Computed values

N on the O site neighboring N on the O site in cubic Sc2O3 (Ia-3, no. 206) (charge +2, C2 symmetry) was studied in PBEsol at r2SCAN's lattice, where its bond length r(N–N) in the defect center equals 1.268 angstrom.